Calculated properties

Crystal & Space group & System & Method & Remark & Highest optical phonon frequency at Γ [cm-1] \\
\hline
ScCu2 & I4/mmm & -0.8% biaxial strain in the (001) plane & PBE & without LO-TO splitting & 251 \\